First-principles data

Formula & Space group & Case & Method & Remark & Calculated bandgap energy [eV] \\
\hline
O3SrZr & R3c & - & hybrid DFT (HSE06) & - & 5.32 \\
CuNa6S4 & P63mc & - & hybrid DFT (HSE06) & doubtful & 1.10 \\
IrMn2N & P-6m2 & - & BLYP & - & 0.00 \\
La5Cd2Sn & I4/mcm & -3.6% biaxial strain in the (001) plane, other dimensions held & r2SCAN+D3(BJ)-ATM+SOC & - & 0.00 \\